crystal	space group	functional	average bond length from Mg to its 6 closest atoms [Å]	average bond length from Zn to its 6 closest atoms [Å]
monoclinic MgZnPbSnS4	No. 10	r2SCAN	2.654	2.602